Calculated properties

beta-Ga2O3, (Li_Ga + H_i) complex, q = 0, 4-coordinate Ga site, point group C1 by r²SCAN -> hydrogen–oxygen bond distance in the defect center 0.970 angstrom, H...O separation between the hydrogen of the defect and the closest acceptor it points towards 2.246 angstrom, length of the shortest Li–O bond at the defect center 1.795 angstrom, net spin magnetic moment 1 μB
tetragonal SrTiO3, (Na_Sr + H_i) complex, net charge 0, C1 with pseudo-Cs symmetry by HSE06 at r²SCAN's lattice (remark: the perfect host has unstable modes in r2SCAN) -> hydrogen–oxygen bond distance in the defect center 0.960 angstrom, H...O separation between the hydrogen of the defect and the closest acceptor it points towards 2.238 angstrom
rhombohedral LaAlO3, (V_Al + H_i) complex, C1-symmetric defect with net charge -2 by RPBE at r²SCAN's lattice (remark: the structure changed as it relaxed) -> hydrogen–oxygen bond distance in the defect center 0.985 angstrom, H...O separation between the hydrogen of the defect and the closest acceptor it points towards 2.102 angstrom
HfZrO4 [Pc], Ti on Hf's site next to interstitial H, polar orthorhombic phase, Hf and Zr in alternate (001) planes, charge 0, C1 symmetry by HSE06 at r²SCAN's lattice -> hydrogen–oxygen bond distance in the defect center 0.968 angstrom, H...O separation between the hydrogen of the defect and the closest acceptor it points towards 2.088 angstrom